First-principles data

Cs3YBi2S6 in C2/m by r2SCAN shifted to the HSE06 gap + spin-orbit coupling → refractive index n (λ → ∞) 2.60, high-frequency dielectric constant 6.78, optical constant n at 589 nm 2.97, birefringence in the long-wavelength limit 0.206, birefringence (λ = 589 nm) 0.360, optical absorption edge at 1 μm⁻¹ (direct transitions only) 2.41 eV
C11H16Cl3N5Pd in P-1 by r2SCAN+rVV10 → number of electrons in occupied 1s states per H atom 0.6, normalized first moment of the occupied H 1s projected density of states about the VBM -6.11 eV, number of electrons in occupied 3p states per Cl atom 5.4, normalized first moment of the occupied Cl 3p projected density of states about the VBM -2.55 eV
Pd3Pt in I4/mmm by r²SCAN → PDOS(EF) of palladium 4d orbitals per eV per atom of Pd 1.06, PDOS(EF) of platinum 5d orbitals per eV per atom of Pt 1.24
SmPd2Al3 in P6/mmm by r²SCAN → reflectance dip wavelength 530 nm, dip reflectance 35 %